[phonons alone in r2SCAN, at 300 K] Sc6N5 (space group C2/m): electron MFP at 300 K = 14.7 nm, phonon-limited electrical resistivity at 300 K = 18.74 micro-ohm cm
[r2SCAN+rVV10] Rb2Te2 (space group P-62m): bulk modulus B = 14 GPa
[r2SCAN+U] Dy3CrO6 (space group R-3) (remark: without scattering by spins): lattice thermal conductivity along the a axis at 300 K from the Boltzmann transport equation with r2SCAN+U = 13.33 W/(m·K), lattice thermal conductivity along the b axis at 300 K (BTE, r2SCAN+U) = 13.33 W/(m·K), phonon thermal conductivity in the c direction at 300 K from the BTE with r2SCAN+U force constants = 10.71 W/(m·K), largest eigenvalue of κ_lat (r2SCAN+U, phonon BTE, T = 300 K) = 13.33 W/(m·K), orientation-averaged κ_ph at 300 K with all elements monoisotopic (Boltzmann transport, r2SCAN with a Hubbard U correction) = 12.50 W/(m·K)
[Eliashberg theory (on r2SCAN's linear response, with PBEsol's spin-orbit correction)] HfGe2 (space group Cmcm): linear specific heat coefficient γ_el (r2SCAN, incl. any SOC correction) = 2.36 mJ/(mol K²), anisotropic Eliashberg T_c (r2SCAN, with any spin-orbit correction) = 0.0 K, electron-phonon coupling constant = 0.32, r2SCAN superconducting transition temperature from isotropic Eliashberg theory including any spin-orbit correction = 0.0 K, electron–phonon coupling constant times mean square phonon energy (r2SCAN, including any spin–orbit correction) = 113 meV², electron-phonon-coupling-weighted log-average phonon energy = 16.3 meV
[DFT (r2SCAN)] BaPdGa (space group Pnma), (013) face: surface energy = 0.61 J/m²
[DFT (r2SCAN)] ZnHfO3 (space group R-3c): volume = 11.8 Å³/atom
[Boltzmann equation in r2SCAN] chalcopyrite zinc silicon arsenide (space group I-42d): relative coherence contribution to the lattice thermal conductivity at 300 K (BTE, r2SCAN) = 1.00 %, anisotropy factor κ_lat(max)/κ_lat(min) at T = 300 K from the BTE with the r2SCAN meta-GGA = 1.08, lattice contribution to the thermal conductivity along the least conducting axis at 300 K, calculated by solving the BTE with the r²SCAN functional = 20.90 W/(m·K), mean ratio of phonon line width to phonon frequency at 300 K (DFT-BTE, r2SCAN) = 0.50 %, mean phonon thermal conductivity at 300 K calculated with the r2SCAN functional = 22.0 W/(m·K); vs measured: thermal conductivity 0.14 W/(cm K), or 14 W/(m K) (300 K)
[isotropic Eliashberg theory in r2SCAN] ZnZr8N4 (space group I4/m): r2SCAN superconducting transition temperature from isotropic Eliashberg theory including any spin-orbit correction = 2.4 K
[DFT (r2SCAN)] ErZrMn4Si4 (space group P4/mmm) (remark: 4f moments left out): site magnetic moment (max.) = 2.27 μ_B, magnetization = 0.00 T, modulus of the electron spin polarization P(E_F) = 0.00 %, FM stabilisation energy against the most favourable competing order = -19 meV per magnetic atom
[DFT (r2SCAN)] RuIr3O8 (space group Immm): enthalpy of formation = -1.02 eV atom⁻¹
[r2SCAN, with independent particles] gold diantimonide (space group Pa-3): k_film(193 nm) = 1.91, refractive index n of the film at 193 nm = 0.99
[DFT (r2SCAN)] C-type aluminum metaphosphate: ε_s = 5.5